formula & system & method & remark & result \\
\hline
a-InGaZnO$_4$ cooled at a rate of 3 × 10¹² K/s & O atom (bonded to 1 In, 1 Ga and 1 Zn; 2.99 Å from the defect) at an O vacancy holding one H (charge +1; as H on metal; the missing O was bonded to 2 In and 1 Ga; nearest metals Ga at 1.8 Å, In at 2.0 Å, In at 2.4 Å, Zn at 3.2 Å and Zn at 3.3 Å) & r²SCAN & such values missed their lab check; a learned potential made the glass & C_Q (e²qQ/h) of ¹⁷O 5.92 MHz; asymmetry parameter of the nuclear quadrupole interaction 0.52 \\
amorphous In-Ga-Zn oxide (In:Ga:Zn = 1:1:2) & O atom (bonded to 1 Ga and 2 Zn at 1.84 to 1.93 Å) (the higher in coupling of 2 such), defect-free, quenched sample 5 & r²SCAN & such values missed their lab check; a learned potential made the glass & C_Q (e²qQ/h) of ¹⁷O 4.40 MHz; asymmetry parameter of the nuclear quadrupole interaction 0.42 \\
a-InGaZnO (In:Ga:Zn = 4:2:3) & O atom (bonded to 3 In; 2.82 Å from the defect) at an O vacancy holding one H (charge +1; as H on metal; the missing O was bonded to 2 In and 1 Ga; nearest metals Ga at 1.6 Å, In at 2.1 Å, In at 2.9 Å, In at 3.1 Å and Ga at 3.2 Å) & LAK on r²SCAN geometries & such values missed their lab check; a learned potential made the glass & C_Q (e²qQ/h) of ¹⁷O 4.16 MHz \\
a-InGaZnO (In:Ga:Zn = 4:1:1) & O atom (bonded to 4 In at 2.11 to 2.64 Å), pristine, quenched model 4 & HSE06 on r²SCAN geometries & such values missed their lab check; a learned potential made the glass & C_Q (e²qQ/h) of ¹⁷O -2.36 MHz \\
amorphous Ga2O3 & O atom (bonded to 3 Ga at 1.87 to 1.97 Å) (the 3rd highest in coupling of 3 such), defect-free, quenched sample 2 & HSE06 on r²SCAN geometries & such values missed their lab check; a learned potential made the glass & C_Q (e²qQ/h) of ¹⁷O 3.42 MHz \\
amorphous In-Ga-Zn oxide (In:Ga:Zn = 1:2:1) & O atom (bonded to 2 In, 1 Ga and 1 Zn; to 2 In and 1 Ga without the defect; 3.93 Å from the defect) at an O vacancy holding two H (charge +2; as one H on metal and a hydroxyl; the missing O was bonded to 2 In, 1 Ga and 1 Zn; nearest metals Zn at 2.0 Å, Ga at 2.1 Å, In at 2.5 Å, In at 2.9 Å and Ga at 3.2 Å) & LAK on r²SCAN geometries & such values missed their lab check; a learned potential made the glass & C_Q (e²qQ/h) of ¹⁷O 3.46 MHz \\